Computed values

Q: What does PET-OMat-S (machine-learned potential) give for neutral As_{i} in Ca8As5P (space group I-4, No. 82) (supercell size: 28 atoms, reference: pure elements)?
A: The formation energy E_f is 0.53 eV.

Q: What does r2SCAN+D3(BJ) give for neutral V_{Se} (site 2 of 3) in TaSn4S7Se3 (space group P3m1, No. 156) (supercell size: 45 atoms, reference: pure elements)?
A: The formation energy E_f is 1.56 eV.